{"formula": "methylated a-SiO2 slab modeling SiOCH, bearing 2.8 Si-CH3 groups and 1.4 OH groups per nm²", "case": "reaction O-H* + Ru(EtCp)(dmpd) → O-Ru(EtCp)* + Hdmpd (Ru(EtCp)(dmpd) = (2,4-dimethylpentadienyl)(ethylcyclopentadienyl)ruthenium) at a full inhibitor layer of bis(dimethylamino)dimethylsilane (bound by SiMe2(NMe2)2 + H* → SiC4H12N* + C2H7N; 0.7 per nm²), 1.45 nm² cell, gas at 10 Pa", "xc": "transition-state theory on optB88-vdW//r2SCAN+rVV10", "remark": "not checked against measurements; one patch of a glass that a learned potential made; the slab may have a lower form; with estimated vibrations", "Arrhenius activation energy of desorption of the gaseous product (250 °C) [eV]": 1.69, "log10 of the rate constant of desorption of the gaseous product in s⁻¹ (250 °C)": 3.4}
{"formula": "amorphous Al2O3 film surface with an areal OH density of 7.2/nm²", "case": "reaction [C6H6N]* + Mo(PhEt)2 → [C6H6N]Mo(PhEt)* + PhEt (Mo(PhEt)2 = bis(ethylbenzene)molybdenum) at a full inhibitor layer of aniline (bound by aniline + OH* → C6H6N* + H2O; 4.5 per nm²), 1.11 nm² cell, gas at 10 Pa", "xc": "transition-state theory on optB88-vdW//r2SCAN+rVV10", "remark": "not checked against measurements; one patch of a glass that a learned potential made; the slab has a lower form; with estimated vibrations", "Arrhenius activation energy of desorption of the gaseous product (250 °C) [eV]": 0.69, "log10 of the rate constant of desorption of the gaseous product in s⁻¹ (250 °C)": 10.1}